formula; space group; case; theory; remark; result
β-Si3N4(0001) slab covered with 6.0 Cl/nm² and 6.0 NH/nm²; -; etch step (*N)2(*NH)SiCl + HCl(g) → (*N)(*NH)SiCl2 + *NH (HCl breaking the Si-N back bond (to *N)), 1.50 nm² surface cell; HSE06-D3(BJ)//r²SCAN+rVV10 with a ωB97M-V cluster correction; "r2SCAN+rVV10 missed its lab check on barriers; a higher saddle may lie on the way; the product is barely a minimum; the saddle covers only a later part of the step; the saddle covers only part of the step; the saddle may be that of another motion"; backward activation energy E_a,b 0.02 eV
α-cristobalite SiO2(101) with 4.9 Cl per nm²; -; etch step (*O)3SiCl + HCl(g) + H2O(g) → (*O)2SiCl2 + *OH + H2O(g) (HCl breaking the Si-O back bond, with H2O as the proton's relay), 1.63 nm² cell; HSE06-D3(BJ)//r²SCAN+rVV10 with a CCSD(T) cluster correction; "r2SCAN+rVV10 missed its lab check on barriers; a better way to the gas may need less"; ΔE_overall (maximum of later-state minus earlier-state energy, incl. desorption) 1.94 eV
monoclinic ZrO2; P21/c; Os on Zr's site, charge +3, spin 1/2, about C1 symmetry, nucleus: O with 1 Os at 1.94 Å and 3 Zr at 2.25 to 2.41 Å, 1.94 Å from the atom with the most spin; PBEsol on HSE06 geometries; -; "isotropic part of the ¹⁷O hyperfine tensor -1.43 MHz; electron–nuclear dipolar coupling constant T for ¹⁷O (A∥ = A_iso + 2T) -8.90 MHz; e²qQ/h for ¹⁷O -5.33 MHz; spin density integrated over the atom's Voronoi cell 0.053 electrons"
bixbyite In2O3; Ia-3; N on O's site next to W on In's site, charge +2, C1 symmetry, local vibrational mode: the highest of 6, mainly a stretch of W-N; DFT-r2SCAN; its lab check passed, but had no case like this; harmonic wavenumber shift Δν for ¹⁵N-for-¹⁴N substitution at the defect's nitrogen atom -26.2 cm⁻¹
Nb(CH3)3Cl2 + SiF2 → Nb(SiF2CH3)(CH3)2Cl2 (insertion, gas phase); -; -; transition-state theory with Eckart tunneling on CCSD(T)//ωB97X-D3(BJ); "the same calculation in ωB97M-V missed its lab check on rates; overstated, as the saddle lies below the reactants; may be far slower at low pressure; its basis overbinds saddles with such heavy atoms, so the barrier is probably too low"; "log10 k at 100 °C (high-pressure limit, k in cm³ molecule⁻¹ s⁻¹) -13.4; log10 k at 200 °C (high-pressure limit, k in cm³ molecule⁻¹ s⁻¹) -13.4; log10 k at 300 °C (high-pressure limit, k in cm³ molecule⁻¹ s⁻¹) -13.4; log10 k at 400 °C (high-pressure limit, k in cm³ molecule⁻¹ s⁻¹) -13.4"
4H-SiC; P63mc; B on Si's site next to Ga on Si's site, 4H polytype, charge -1, C1 symmetry, local vibrational mode: the highest of 3, in a phonon gap; PBEsol at r²SCAN's lattice; its lab check passed, but had no case like this; ω_harm (96-site cell, 1 k-point) 689 cm⁻¹
gaseous PdF(hfac); -; name: fluoro(hexafluoroacetylacetonato)palladium; G0W0@ωB97X-D3(BJ)//ωB97X-D3(BJ); not checked against measurements; "ionization energy of occupied level 1, counted from the highest, degenerate levels grouped 10.3 eV; ionization energy of occupied level 2, counted from the highest, degenerate levels grouped 10.9 eV; ionization energy of occupied level 3, counted from the highest, degenerate levels grouped 11.3 eV; ionization energy of occupied level 4, counted from the highest, degenerate levels grouped 11.4 eV; ionization energy of occupied level 5, counted from the highest, degenerate levels grouped 11.9 eV; ionization energy of occupied level 6, counted from the highest, degenerate levels grouped 12.4 eV"
amorphous multicomponent oxide with In, Ga and Zn cations in a mole ratio of 5:1:6; -; "Ga atom (neighbours O at 1.82, 1.87 and 1.92 Å; H at 1.62 Å; nearest metal In at 2.96 Å; 1.62 Å from the defect) at an O vacancy holding one H (charge +1; as H on metal; the missing O was bonded to 3 In and 1 Ga; nearest metals Ga at 1.7 Å, In at 2.4 Å, In at 2.4 Å, In at 2.8 Å and Zn at 3.5 Å)"; HSE06 ΔSCF on r²SCAN geometries; "not checked against measurements; a learned potential made the glass; without the cell's charged background, about 0.2 eV higher per unit of positive charge"; ΔE_B(Ga 2p) with respect to the pristine-film Ga average -0.10 eV
hexagonal tantalum(III) nitride; No. 189; ε polymorph, slip plane (01-10), shear direction [0001], all other stresses zero; RPBE; past the first instability in r2SCAN; "shear stress (true) at 21% applied shear strain 27.1 GPa; shear stress (true) at 24.5% applied shear strain 27.7 GPa; shear stress (true) at 28% applied shear strain 27.2 GPa; shear stress (true) at 31.5% applied shear strain 25.5 GPa"
cubic ordered Mg0.125Zn0.875Se; No. 216; Cu interstitial, ordered alloy; DFT-HSE06; -; d_NN(Cu–Se) at q = +1 2.44 Å
rutile titanium(IV) oxide; -; F-Al pair (F_O–Al_Ti), charge +1, spin 1/2, about C1 symmetry, nucleus: O with 2 Ti at 1.90 to 1.99 Å and 1 Al at 1.92 Å, 2.67 Å from the atom with the most spin; DFT-HSE06; -; "¹⁷O principal hyperfine coupling constant (smallest in magnitude) -1.58 MHz; intermediate-magnitude principal value of the ¹⁷O hyperfine tensor -1.73 MHz; ¹⁷O HFC principal value A_ii (greatest in magnitude) -14.7 MHz; core-polarization contribution to the ¹⁷O isotropic hyperfine coupling constant 3.42 MHz"
Si-N cleavage by F⁻(aq) + NH4⁺(aq) in Si(NH2)(OH)2-N(SiH3)2 (SiN cluster model); -; microsolvated by 3 additional H2O, c(preassociated etchant) = 1 mol/L, associative path; LC-ωPBE-D3(BJ)/SMD//B3LYP-D4; "this method missed its lab check; the change with temperature is unreliable; ωB97M-V's Si-N barriers are far below those from measured etch rates"; log10 of the pseudo-first-order Eyring rate constant per bond in s⁻¹ at 80 °C and 1 mol/L preassociated etchant 3.9
Y2Si2O7 in the amorphous state; -; one Ar atom, at one cell's bottleneck, in a ring of 3 Y, 3 Si and 6 O atoms, centred 1.81 Å from the nearest atom of the undisturbed glass, closest contact Ar to O 2.54 Å, at the transition state; r²SCAN+rVV10; "a learned potential made the glass; bonds of the glass change"; "net atomic charge on Ar (Bader) -0.04 e; maximum atomic displacement of the glass 0.82 Å; strain energy stored in the glass 2.16 eV"
NH3* + F* → NH2* + HF* over the Al/Cu-terminated (101) face of theta-CuAl2; -; -; RPBE//rev-vdW-DF2; not checked against measurements; ΔE of reaction with adsorbates at infinite separation 1.21 eV
Ga2O3 in the amorphous state; -; "Ga atom (bonded to 5 O; 1.62 Å from the defect) at an O vacancy (charge +2; the missing O was bonded to 3 Ga; nearest metals Ga at 1.6 Å, Ga at 2.1 Å, Ga at 2.2 Å, Ga at 3.1 Å and Ga at 3.3 Å)"; DFT-r2SCAN; "such values missed their lab check; a learned potential made the glass; includes a lasting rearrangement of the glass"; "⁷¹Ga QCC (C_Q) 20.0 MHz; η_Q 0.10"
cobalt disilicide; -; loosely packed step along the [11-2] direction on the (111) facet, fluorite structure, unreconstructed, Si-Co-Si trilayer-terminated terraces, single-layer step, vicinal (597) surface, terrace width 13.2 Å, most stable edge termination in PBEsol at mid-range chemical potentials, lowest-coordinated atom 5-fold Si, 1 excess Si per period relative to bulk and terraces, averaged over the 8-fold coordinated Si atoms (cutoff 2.76 Å); DFT-PBEsol; -; "displacement u_⊥ from the bulk lattice site (normal to the vicinal plane, positive outwards) 0.02 Å; average bond length change relative to bulk -0.2 %"
thermal ALD of Cu on Cu(111) from Cu(P(CH3)3)Cp, then O3; -; doses: 10 Pa for 2 s then 100 Pa for 10 s, with 5 s purges; a mean-field microkinetic model on RPBE//rev-vdW-DF2 (worse than guessing on published processes); "this model missed its lab check; the growth of metal is probably false, as such processes give oxides; the precursor already loosens a ligand as it lands; the model has no sink for the precursor's carbon, so any that stays limits growth; saturation is unsure, as dense layers rebuild the surface; no growth of Cu, with solid CuO favoured; that may be false, as this functional puts deposition too far uphill"; "net Cu growth per cycle at 100 °C 0.00 atoms/nm²; net Cu growth per cycle at 200 °C 0.00 atoms/nm²"
non-crystalline Ga-Zn oxide of metal composition Ga:Zn = 2:1; -; "O atom (bonded to 3 Ga; 2.66 Å from the defect) at an O vacancy holding one H (charge +1; as H on metal; the missing O was bonded to 2 Ga and 1 Zn; nearest metals Ga at 2.1 Å, Zn at 2.4 Å, Ga at 2.5 Å, Ga at 2.6 Å and Zn at 3.2 Å)"; LAK on r²SCAN geometries; "such values missed their lab check; a learned potential made the glass"; oxygen-17 quadrupolar coupling C_Q 5.90 MHz
gaseous Rh(iPr-amd)(C2H4); -; name: (N,N'-diisopropylacetamidinato)(ethylene)rhodium; binary-encounter-Bethe (BEB) theory on G0W0 levels//ωB97X-D3(BJ); not checked against measurements; "peak value of the total electron ionisation cross-section Q_ion 42.5 Å²; electron energy at the ionization cross section maximum 72 eV"
wurtzite aluminium nitride; -; Ca-C pair (Ca_Al–C_N), charge +1, spin 1/2, about Cs symmetry, nucleus: Al with 4 N at 1.85 to 1.91 Å, 1.91 Å from the atom with the most spin, mean of 2 alike; PBEsol on HSE06 geometries; "this charge is never the stable one; the isotropic part lacks core polarization"; "²⁷Al Fermi contact coupling A_iso -19.0 MHz; ²⁷Al dipolar hyperfine coupling b (A_∥ = a_iso + 2b) 0.51 MHz"
aqueous reaction between the NH2O⁻ anion and Si(SiH3)2F-H (a cluster analogue of silicon) that breaks the Si–H bond; -; extra explicit waters: 3, etchant: 1 M, mechanism: associative; ωB97M-V/C-PCM//B3LYP-D4; "this method missed its lab check; the change with temperature is unreliable"; log10 of the per-bond transition state theory rate in s⁻¹ at 80 °C in 1 M etchant 1.1
isolated Ag adatom at the A-type step (square microfacet) of Au(111); -; -; transition-state theory on PBEsol with r²SCAN+rVV10's prefactor; the same calculation in r2SCAN+rVV10 missed its lab check on barriers; "hopping rate per path along the step edge, at its foot, at 25 °C 260000 s⁻¹; hopping rate per path along the step edge, at its foot, at 100 °C 6.9e+06 s⁻¹; hopping rate per path along the step edge, at its foot, at 250 °C 2.9e+08 s⁻¹; hopping rate per path along the step edge, at its foot, at 400 °C 2.3e+09 s⁻¹"
erbium-doped ZrO2 in the polar Pca2_1 phase, Er on 6.25% of cation sites with compensating V_O on 1.56% of O sites; -; film orientation (001), biaxial strain 0%, one Zr30Er2O63 SQS, switching path: uniform, via Pbcm, oxygen through the cation planes; r²SCAN+rVV10; -; "average displacement of the anions with respect to the cations 0.717 Å; mean effective charge of an anion over its switching displacement -2.01 e"
F⁻ attack on a Ge(OH)3-OGe(OH)3 cluster representing GeO2 with Ge–O bond rupture in aqueous medium; -; extra explicit waters: 4, etchant: 1 M, mechanism: associative; LC-ωPBE-D3(BJ)/SMD//B3LYP-D4; this method missed its lab check; "Gibbs energy of activation at 25 °C taken as the largest increase from the reactants or any preceding minimum 60.5 kJ mol⁻¹; log10 of the per-bond transition state theory rate in s⁻¹ at 25 °C in 1 M etchant 2.2"